First-principles data

CuFe5N4 (P-4m2) | DFT-r2SCAN | average volume per atom 11.1 Å3/atom
KBiTc2O6 (Pmn2_1) | derived from the RPA on the spins' coupling (on r2SCAN+U's orbitals) | RPA energy of the ferromagnetic state relative to the most stable antiparallel order 314 meV per magnetic atom
Cs2MgTe2(001) surface (P-4m2) | r2SCAN+rVV10 | VBM depth below vacuum 2.27 eV
ScFeRh2 (Fm-3m) | DFT-r2SCAN | theoretical energy band gap 0.00 eV
RhSiSb (P2_1/c) | r2SCAN+rVV10 | magnetic moment per atom 0.00 Bohr magnetons per atom
Hf2PNS (P3m1) | r2SCAN+rVV10 | average volume per atom 16.7 Å3/atom
FeNi4Al6 (Immm) | DFT-r2SCAN | average volume per atom 12.6 Å3/atom
WNi3P4 (Pca21) | r2SCAN+rVV10 | ΔE_f -0.45 eV per atom
Y2ScFe6Os3B6 (R-3m) | DFT-r2SCAN | K_0 198 GPa
Sc2SbTe3 (P2_1/m) | r2SCAN+rVV10 | density ρ 5.46 g/cm³ | energy relative to competing phases 20 meV/atom | crystal binding energy relative to isolated atoms 4.30 eV per atom | Fermi-level density of states 0.16 per eV per atom
CuGaAl2O5 (P21/m) | DFT-r2SCAN | average volume per atom 9.9 Å3/atom
HfVO4 (I41/a) | DFT-r2SCAN | theoretical energy band gap 0.24 eV